Formula & Case & Theory & Remark & Log10 of the uptake rate on Ru(0001) over that on SiOCH (250 °C) & Log10 of the uptake rate on Ru(0001) over that on SiOCH (350 °C) \\
\hline
pristine Ru(0001) against a methylated amorphous SiO2 model of SiOCH bearing 2.8 Si-CH3 and 1.4 OH groups per nm² & initial uptake of bis(ethylcyclopentadienyl)ruthenium after the inhibitor 3-hexyne (100 Pa; a layer with a one-molecule gap in each cell wherever it stays), precursor pressure of 10 Pa & transition-state theory on rev-vdW-DF2//r²SCAN+rVV10 (no better than guessing on published processes) & this method missed its lab check on sticking probabilities; first steps on ideal surfaces, not a film's selectivity; one patch of a glass that a learned potential made; the slab may have a lower form; this approach missed its lab check on selectivity; uptake on Ru(0001) is rough; uptake on SiOCH may be too high & 10.9 & 8.4 \\